DFT results

Formula  Symmetry  Theory  ΔEf [eV per atom]
Fe3OCl5  Cm  r²SCAN+rVV10  -1.2
Ag2CrF6  P42/mnm  r²SCAN+U  -2.1